Simulation summary

Q: What does revTPSS give for Fe4Co5Ni in P4/mmm?
A: The calculated band gap Eg is 0.0 eV.

Task: estimate the r2SCAN result for trigonal ordered Ge0.25Si0.75O2 in P3m1, no. 156.
Answer: calculated band gap Eg 5.3 eV

Task: estimate the optB88-vdW result for orthorhombic Co1 Mn1 Ni5 Pt1 in Pmmm, no. 47.
Answer: calculated band gap Eg 0.0 eV

Q: What does r2SCAN give for YIn3Te4 in I422?
A: The calculated band gap Eg is 0.0 eV.

Task: estimate the r2SCAN result for monoclinic Bi1 S1 Se1 in C2/m, no. 12.
Answer: calculated band gap Eg 0.9 eV

Q: What does GW (G₀W₀@PBE) give for rock-salt PbS in Fm-3m, no. 225?
A: The calculated band gap Eg is 0.5 eV.
In experiments on it, the band gap is 0.42 eV (NaCl type).

Task: estimate the PBE result for cubic ordered Ba0.5Sr0.5HfO3 in Fm-3m, no. 225.
Answer: calculated band gap Eg 3.8 eV

Task: estimate the optB86b-vdW result for W3Ge2Si4 in Cm (+0.75% biaxial strain in the (100) plane).
Answer: calculated band gap Eg 0.0 eV